Calculated properties

According to PBE0-D3(BJ), gaseous Pd(allyl)2 has a shortest Pd-C distance (centre to ligand) of 2.126 Å, a longest Pd-C distance (centre to ligand) of 2.170 Å, an intrinsic atomic orbital charge on the central Pd of 0.62 e and a Bader charge on the central Pd of 0.33 e.

At the r2SCAN+rVV10 level, tetragonal (P42/nmc) HfO2 with Fe on 6.25% of the cation sites and compensating vacancies on 1.56% of the O sites (stress-free, one quasi-random Hf30Fe2O63 cell) (remark: this method missed its lab check; the tetragonal cell is distorted, and is tetragonal only on average) shows an energy relative to the polar Pca21 phase of 32.9 meV per formula unit.

At the ωB97M-V//ωB97X-D3(BJ) level, the gas-phase ion-pair formation e⁻ + SiMe2(NH2)2 → SiMe2(NH2)⁺ + NH2⁻ + e⁻ (remark: not checked against measurements) shows a thermochemical threshold energy at 0 K of 9.62 eV.

According to ωB97M-V//ωB97X-D3(BJ), the fragmentation of gaseous MnI(CO)⁺ to Mn(CO)⁺ and a neutral I atom (remark: not checked against measurements) has a dissociation energy at 0 K of 2.67 eV.